Computed values

Calculations on triclinic BaLaMnNbO6 (space group P1, #1) (for T = 300 K) with r²SCAN+U yield a lattice thermal conductivity along the a axis within a single 100 nm grain of 2.1 W m⁻¹ K⁻¹, a lattice thermal conductivity κL of an individual 100 nm crystallite along the b axis of 1.8 W m⁻¹ K⁻¹ and a phonon thermal conductivity in the c direction inside one 100 nm grain of 1.8 W m⁻¹ K⁻¹.
Calculations on hole carriers in Cs2AgInCl6 double perovskite (space group Fm-3m, #225) with HSE06 + SOC yield a thermoelectric power at 300 K and a carrier density of 1e+18 cm⁻³ of 650 μV/K, a thermoelectric power at 300 K and a carrier density of 1e+19 cm⁻³ of 451 μV/K, a thermoelectric power at 300 K and a carrier density of 1e+20 cm⁻³ of 253 μV/K and a thermoelectric power at 300 K and a carrier density of 1e+21 cm⁻³ of 67 μV/K.